Relaxed structures from a DFT study of gaseous Mg(NH2)(NHtBu); name: amido(tert-butylamido)magnesium

They can include metastable forms and fragments. An ion may have rearranged or come apart. Learned potentials proposed many of the starting structures.

The neutral form of Mg(NH2)(NHtBu) (4 C, 12 H, 1 Mg and 2 N atoms, singlet), relaxed in ωB97X-D3(BJ):
19
pbc="F F F"
Mg 1.309 1.244 -1.19
N 2.827 2.368 -1.309
H 3.771 2.083 -1.529
H 2.847 3.369 -1.175
C 0.399 0.001 1.179
C -0.614 -0.475 0.128
C -2.024 -0.021 0.544
C -0.575 -2.011 0.049
N -0.223 0.127 -1.146
H 0.382 1.104 1.269
H 1.423 -0.325 0.913
H 0.189 -0.402 2.181
H -2.334 -0.462 1.507
H -2.759 -0.324 -0.219
H -2.062 1.076 0.63
H -0.862 -2.483 1.004
H 0.435 -2.354 -0.224
H -1.272 -2.368 -0.728
H -0.857 -0.147 -1.883

The cation of Mg(NH2)(NHtBu) (4 C, 12 H, 1 Mg and 2 N atoms, charge +1, doublet), relaxed in ωB97X-D3(BJ):
19
pbc="F F F"
Mg 1.347 1.21 -1.129
N 2.839 2.305 -1.156
H 3.251 2.746 -1.967
H 3.396 2.573 -0.357
C 0.43 0.112 1.055
C -0.627 -0.48 0.112
C -2.047 -0.005 0.484
C -0.562 -2.022 0.086
N -0.316 0.009 -1.217
H 0.383 1.221 1.078
H 1.452 -0.232 0.793
H 0.28 -0.203 2.097
H -2.285 -0.361 1.497
H -2.795 -0.417 -0.21
H -2.121 1.093 0.476
H -0.782 -2.401 1.095
H 0.437 -2.379 -0.209
H -1.309 -2.437 -0.607
H -0.972 -0.332 -1.922

The anion of Mg(NH2)(NHtBu) (4 C, 12 H, 1 Mg and 2 N atoms, charge -1, doublet), relaxed in ωB97X-D3(BJ):
19
pbc="F F F"
Mg 2.385 -0.421 -1.012
N 1.814 -1.044 -2.777
H 0.867 -1.165 -3.116
H 2.438 -1.317 -3.526
C -0.659 1.679 0.912
C -0.222 0.227 0.618
C -0.872 -0.227 -0.697
C -0.733 -0.677 1.762
N 1.218 0.129 0.474
H -0.191 2.034 1.847
H -1.756 1.777 1.019
H -0.321 2.339 0.097
H -1.974 -0.171 -0.646
H -0.583 -1.266 -0.925
H -0.526 0.406 -1.531
H -1.832 -0.622 1.884
H -0.45 -1.723 1.562
H -0.268 -0.38 2.718
H 1.663 0.422 1.338
